HSE12s predicts that a neutral Te vacancy (site 2 of 6) in TiMoSeTe3 (P3m1) (36-atom cell) (remark: doubtful: the cell, or its vacuum, may be too small for this result) has an average DOS within approximately ±0.4 eV of the Fermi level of 0.154 states/eV per atom.
DFT-r2SCAN gives substitutional Zn on the Mg site (Zn_Mg) in PtIrScMg (#99) (1 in 8) an average DOS within approximately ±0.4 eV of the Fermi level of 0.238 states/eV per atom.
SOGGA gives NbRuO₄ (#109) an average DOS within approximately ±0.4 eV of the Fermi level of 0.393 states/eV per atom, a spin polarization around the Fermi energy of -5.20 % and a largest single-site spin moment (m_max) of 0.490 μ_B.
MS1 predicts that a neutral Pd-on-Ge antisite (site 1 of 3) in La2Pd3TiGe4 (P-4m2) (30-atom cell) has an average DOS within approximately ±0.4 eV of the Fermi level of 0.511 states/eV per atom.
DFT-PBEsol predicts that a neutral La vacancy in MgLa2Au3Ga4 (P-4m2) (30-atom cell) has an average DOS within approximately ±0.4 eV of the Fermi level of 0.528 states/eV per atom.
DFT (LDA) gives Sn₃Zr₅ (#193) an average DOS within approximately ±0.4 eV of the Fermi level of 0.668 states/eV per atom.
DFT-r2SCAN gives substitutional Pt on the Pd site (Pt_Pd) (5-fold site) in AlPd₃Sr₂Si₄ (#21) (1 in 9) an average DOS within approximately ±0.4 eV of the Fermi level of 0.348 states/eV per atom.
TM gives substitutional Ga on the In site (Ga_In) (site 2 of 5) in In₁₂AgMg₃ (#123) (8.33% Ga) an average DOS within approximately ±0.4 eV of the Fermi level of 0.389 states/eV per atom.
r2SCAN+D3(BJ) predicts that substitutional Zn on the Al site (Zn_Al) (site 1 of 3) in ordered Ga₀.₅Al₁.₅NAs (#6) (1 in 12) (remark: doubtful) has an average DOS within approximately ±0.4 eV of the Fermi level of 0.110 states/eV per atom.
DFT-PBEsol gives Mo₃VGe₅Si₃ (#6) an average DOS within approximately ±0.4 eV of the Fermi level of 0.266 states/eV per atom.
r2SCAN+SOC predicts that a neutral Cu vacancy (V_Cu) in ZnCuPt₂ (#166) (36-atom cell) has an average DOS within approximately ±0.4 eV of the Fermi level of 0.469 states/eV per atom.
N12 gives Cd substituting for Bi in Cu4Sn3Bi (Pmm2) (1 in 4) an average DOS within approximately ±0.4 eV of the Fermi level of 0.341 states/eV per atom.
optB88-vdW predicts that SnGe6Si (Cm) has an average DOS within approximately ±0.4 eV of the Fermi level of 0.051 states/eV per atom.
DFT-r2SCAN gives a Cd substitutional (Cd_Zn) (site 1 of 2) in zinc (#166) (16.7% Cd) an average DOS within approximately ±0.4 eV of the Fermi level of 0.250 states/eV per atom.
r2SCAN+SOC gives a neutral Mg vacancy (V_Mg) in In₂ZnLaMg (#119) (25-atom cell) an average DOS within approximately ±0.4 eV of the Fermi level of 0.416 states/eV per atom.
DFT-r2SCAN gives Fe₃MnN₄ (#121) an average DOS within approximately ±0.4 eV of the Fermi level of 0.713 states/eV per atom.
rVV10 gives substitutional Cl on the S site (Cl_S) in 2H-tantalum disulfide (1 in 16) an average DOS within approximately ±0.4 eV of the Fermi level of 0.550 states/eV per atom.
WC gives lanthanum vanadite (#167) (remark: not the ground state) an average DOS within approximately ±0.4 eV of the Fermi level of 0.470 states/eV per atom, a spin polarization around the Fermi energy of 91.29 % and a largest single-site spin moment (m_max) of 1.709 μ_B. When LaVO3 (phase not stated) is measured, the ordered moment is 1.3 μB (for V, C-type antiferromagnetic phase, approximate).
HSEsol predicts that substitutional Zr on the La site (Zr_La) in AlY₂LaC (#10) (1 in 6) has an average DOS within approximately ±0.4 eV of the Fermi level of 0.264 states/eV per atom.
DFT (LDA) gives NbSn2Se3S3 (Cm) an average DOS within approximately ±0.4 eV of the Fermi level of 0.273 states/eV per atom.
DFT-HSE06 predicts that a neutral Mg self-interstitial (Mgᵢ) in GaCuMg₄ (#15) (24-atom cell) has an average DOS within approximately ±0.4 eV of the Fermi level of 0.301 states/eV per atom.
DFT-PBEsol gives TiNi9Sb2 (P4/mmm) an average DOS within approximately ±0.4 eV of the Fermi level of 0.639 states/eV per atom.
DFT-r2SCAN predicts that In₂AgCuSb₂S₈ (#44) has an average DOS within approximately ±0.4 eV of the Fermi level of 0.292 states/eV per atom and a mixing energy relative to AgInSbS₄ and CuInSbS₄ in the Imma structure of 4.875 meV per atom.
OFR2 gives substitutional C on the O site (C_O) in Ti₆O (#12) (1 in 4) an average DOS within approximately ±0.4 eV of the Fermi level of 0.866 states/eV per atom.
DFT-PBEsol predicts that Ag₄BaSb₂ (#136) has an average DOS within approximately ±0.4 eV of the Fermi level of 0.255 states/eV per atom, a Voigt–Reuss–Hill shear modulus of 20.20 GPa, a Young's modulus (Voigt–Reuss–Hill average) of 55.12 GPa, an elastic tensor component C11 of 76.95 GPa, an elastic tensor component C12 of 62.33 GPa and an elastic tensor component C13 of 56.06 GPa.
DFT (LDA) predicts that a neutral Se self-interstitial (Seᵢ) in Cr₄GeSe₈ (#216) (26-atom cell) has an average DOS within approximately ±0.4 eV of the Fermi level of 0.336 states/eV per atom, a spin polarization around the Fermi energy of 59.84 %, a total spin moment ms of the cell of 21.63 μ_B and a largest single-site spin moment (m_max) of 3.224 μ_B.
DFT-r2SCAN gives BiZr (#129) an average DOS within approximately ±0.4 eV of the Fermi level of 0.535 states/eV per atom.
SCAN+rVV10 gives a neutral C-on-As antisite in Hf4InC2As (P-6m2) (32-atom cell) an average DOS within approximately ±0.4 eV of the Fermi level of 0.390 states/eV per atom.
DFT-PBEsol gives Pb substituting for In in Ag6InAl (R-3) (1 in 4) an average DOS within approximately ±0.4 eV of the Fermi level of 0.269 states/eV per atom.
BEEF-vdW gives substitutional Pt on the Co site (Pt_Co) (site 3 of 6) in Cu₇AgCo₆ (#38) (16.7% Pt) an average DOS within approximately ±0.4 eV of the Fermi level of 0.757 states/eV per atom, a spin polarization around the Fermi energy of -53.87 %, a total spin moment ms of the cell of 7.792 μ_B and a largest single-site spin moment (m_max) of 1.631 μ_B.
DFT-PBEsol gives SnNi₄U (#216) (remark: doubtful) an average DOS within approximately ±0.4 eV of the Fermi level of 1.471 states/eV per atom.
optB86b-vdW predicts that a neutral Ir vacancy in Ca2Ir3Si (R-3m) (24-atom cell) has an average DOS within approximately ±0.4 eV of the Fermi level of 0.574 states/eV per atom.